Calculated properties

RPBE on r2SCAN geometries predicts that Ag on Ta's site in amorphous Ni50Ta50 (mean over sites) (remark: the same calculation in r2SCAN missed its lab check; a learned potential made the glass; only 2 sites gave a value; sites were chosen for an easy hop of the host's atom) has an activation energy of the vacancy hop relative to Ta's own (barrier difference less binding) of -0.26 eV.